Computed values

At the r²SCAN+rVV10//rev-vdW-DF2 level, NH2* + O* -> NH* + OH* on Rh (211) (remark: the same calculation in rev-vdW-DF2 missed its lab check; the slab's lower magnetic state isn't used) shows a ΔE‡ from the separately adsorbed reactants of 1.07 eV.
At the LDA level, a stack of α-In2Se3 (fourfold side down), α-In2Se3 (fourfold side up) and α-In2Se3 (fourfold side down) (bottom to top) in AbBcA CbAaC BcCaB stacking (sites lettered from the bottom, anions in capitals) (remark: not checked against measurements; the LDA lacks long-range dispersion) shows an interlayer binding energy per unit area per interface of 10.78 meV/Å².
According to one-shot HSE06 on r²SCAN+rVV10 orbitals and geometries, a T-phase (P42/nmc) HfO2 (110) film with 6 layers of metal ions and vacuum on both sides (indexed on a 3.6 × 3.6 × 5.2 Å cell, at +3% biaxial strain, bare, held to its symmetry) (remark: not checked against measurements; keeps its phase only while its symmetry is held; the k-mesh can miss a band edge) has an energy from the valence band maximum to the vacuum level (average of both surfaces) of 7.86 eV, a depth of the conduction band minimum below the vacuum level, averaged over both faces of 2.95 eV and a theoretical Eg (counting any surface states) of 4.91 eV.
At the r²SCAN ΔSCF on HSE06 geometries level, an O atom (bonded to 3 Al at 1.72 to 1.85 Å; 4.4 Å from the defect's centre; 5.1 Å into the amorphous Al2O3 from the interface at the Ga face (0001) of GaN) at an O vacancy (charge +2; 3.6 Å into the amorphous Al2O3 from the interface at the Ga face (0001) of GaN) in a stack of Al2O3-on-GaN heterostructure with (0001) substrate orientation (remark: atoms' shifts narrowly missed their lab check; one small model of the interface; the glass has partly ordered; includes a wider rearrangement of the stack) shows an O 1s core-level shift with respect to the mean binding energy in the interior of a-Al2O3 without the defect of 0.11 eV.
According to transition-state theory on rev-vdW-DF2//r²SCAN+rVV10, the reaction O-[C5H13O2Si]* + HfCp(NMe2)3 → O-Hf(C5H5)(NMe2)2* + [C5H13O2Si]NMe2 (HfCp(NMe2)3 = (cyclopentadienyl)tris(dimethylamido)hafnium) at a full inhibitor layer of trimethoxy(propyl)silane (bound by Si(nPr)(OMe)3 + H* → SiC5H13O2* + CH4O; 2.8 per nm²), less one molecule per cell, on amorphous SiO2 with 4.1 OH/nm² (1.45 nm² cell, gas at 10 Pa) (remark: not checked against measurements; an unconfirmed saddle; one patch of a glass that a learned potential made; the slab has a lower form; with estimated vibrations) has a lg(k/s⁻¹) for the reaction starting from the adsorbed state, 250 °C of -16.4.
At the LAK on r²SCAN geometries level, a Ga atom (bonded to 4 O; 3.52 Å from the defect) at an O vacancy holding one H (charge +1; as H on metal; the missing O was bonded to 1 In and 3 Zn; nearest metals Zn at 2.0 Å, In at 2.1 Å, Zn at 2.4 Å, Zn at 2.5 Å and Zn at 3.4 Å) in amorphous In-Ga-Zn oxide (In:Ga:Zn = 3:1:2) (remark: such values missed their lab check; a learned potential made the glass) shows a C_Q (e²qQ/h) of ⁷¹Ga of 16.5 MHz.
According to r²SCAN on PBEsol geometries, Rh65O35 with an amorphous structure (melt-quenched) (remark: a learned potential made the glass) has a Fermi-level density of states of 0.93 states/(eV atom).
At the HSE06 on r²SCAN+rVV10 geometries level, Mg-Ta co-doped wurtzite AlN with 16.7% Mg and 8.33% Ta on the cation sites ((0001) film at -2% biaxial strain, one quasi-random Al36Mg8Ta4N48 cell) (remark: this method missed its lab check) shows a theoretical Eg (counting any defect levels) of 2.95 eV.